{"compound": "orthorhombic YF3", "space_group": "Pnma", "system": "Ni on Y's site", "method": "HSE06", "remark": "this charge state isn't settled", "distance from the Ni atom to its nearest neighbour, F (charge +3) [Å]": 1.73, "displacement of the Ni atom from the lattice site (charge +3) [Å]": 0.68, "distance from the Ni atom to its nearest neighbour, F (charge +2) [Å]": 1.75, "displacement of the Ni atom from the lattice site (charge +2) [Å]": 0.66, "distance from the Ni atom to its nearest neighbour, F (charge +1) [Å]": 1.80, "displacement of the Ni atom from the lattice site (charge +1) [Å]": 0.64}